Simulation summary

| Crystal | Symmetry | Theory | Average volume per atom [Å3/atom] |
|---|---|---|---|
| Ag2Al7Zn3 | P2/m | r²SCAN | 17 |